Computed values

Ti (space group P6_3/mmc), interstitial P (P_i) diffusion, at the highest saddle for diffusion in three dimensions, P next to 6 Ti, host Ti displaced off the lattice sites by DFT-r2SCAN → lower vibrational energy ħω of P perpendicular to the migration path (host atoms fixed) 36 meV, higher vibrational energy ħω of P perpendicular to the migration path (host atoms fixed) 57 meV